Compound; Space group; Method; Modulus of rigidity (G) [GPa]; Young's modulus E [GPa]; Poisson's ratio; ρ [g cm⁻³]; B [GPa]; Universal anisotropy index A^U
LaPtAl₂; Cmcm; r2SCAN meta-GGA; 46.2; 118; 0.28; 7.53; 88.0; 0.60
C₆H₁₂N₅NaO₅; P1̄; r²SCAN+rVV10; 7.3; 19.8; 0.35; 1.61; 18.5; 8.7
Sc7C5; C2/m; r2SCAN meta-GGA; 47.3; 126; 0.34; 3.65; 129; 10
Sr₅Au₂Bi₅; C2/m; r²SCAN+rVV10; 17.1; 44.9; 0.31; 7.96; 38.2; 1.6